Simulation summary

r2SCAN+D3(BJ) gives V$_{3}$Se$_{2}$Te$_{4}$ (P3m1) (on the lattice of Mo3Se2Te4) an average nearest-neighbor distance of 2.625 angstrom and an average V-site bond length (6 nearest neighbors) of 2.625 angstrom.
DFT-r2SCAN gives W$_{3}$ReO$_{12}$ (I4mm) (remark: doubtful: two programs disagree under PBEsol) an average nearest-neighbor distance of 1.833 angstrom and an average Re-site bond length (5 nearest neighbors) of 1.852 angstrom.